Formula, Symmetry, Case, Theory, Remark, Result
single Ca atom on freestanding pristine monolayer 1H-MoTe2, -, -, HSE06+rVV10 on r²SCAN+rVV10 geometries, the same calculation in r2SCAN+rVV10 missed its lab check, "binding energy (at its deepest site, against the free atom, positive if bound) 1.39 eV; energy relative to the free atom (at the transition state for passing through) 0.26 eV"
one Mn atom on free-standing graphene with a Stone-Wales defect, -, -, RPBE on r²SCAN+rVV10 geometries, the same calculation in r2SCAN+rVV10 missed its lab check, "binding energy (at its deepest site, against the free atom, positive if bound) 0.44 eV; energy relative to the free atom (at the transition state for passing through) 2.66 eV; energy relative to an adatom on the pristine sheet (at its deepest site) -0.68 eV; energy relative to an adatom on the pristine sheet (at the transition state for passing through) 2.43 eV"
"one Pd adatom on unsupported graphene with one missing C atom, under 4% biaxial tension", -, -, rev-vdW-DF2 on r²SCAN+rVV10 geometries, the same calculation in r2SCAN+rVV10 missed its lab check, "binding energy (at its deepest site, against the free atom, positive if bound) 6.38 eV; energy relative to an adatom on the pristine sheet (at its deepest site) -4.83 eV"
cubic Al, "Fm-3m, no. 225", "pair of fluorine atoms substituting for aluminum in off-center positions, 108-site supercell, 2.28 Å apart, on lattice sites 4.88 Å apart, sharing 2 host neighbours, each F beside 3 Al", RPBE on rescaled r²SCAN geometries, "the same calculation in r2SCAN missed its lab check on indium's pairs in Cu and Ag; takes r2SCAN's k-mesh correction, which is too large for this functional; may include binding to the vacancy beside F; the interaction reaches far, so further shells and periodic images may matter", binding energy (positive if they attract) 0.343 eV